amorphous SiO2 with 4.1 OH per nm², reaction [C4H12NSi]* + Ru(dmbd)(CO)3 → [C4H12NSi]Ru(dmbd)(CO)2* + CO (Ru(dmbd)(CO)3 = tricarbonyl(2,3-dimethylbutadiene)ruthenium) at a full inhibitor layer of bis(dimethylamino)dimethylsilane (bound by SiMe2(NMe2)2 + H* → SiC4H12N* + C2H7N; 2.1 per nm²), less one molecule per cell,, 1.45 nm² cell, gas at 10 Pa | transition-state theory on HSE06-D3(BJ)//r2SCAN+rVV10 (remark: not checked against measurements; a higher saddle may lie on the way; an unconfirmed saddle; one patch of a glass that a learned potential made; the reference layer relaxed to a lower form; the slab has a lower form; with estimated vibrations) | activation energy of the reaction from the adsorbed state, from the local Arrhenius slope at 250 °C: 2.06 eV | log10 of the first-order rate constant for reaction of the adsorbed species, in s⁻¹, at 250 °C: -8.8 | log10(k_−1/s⁻¹) for the reverse step at 250 °C: 6.9 | lg of the reactive collision probability at the surface at 250 °C: -21.4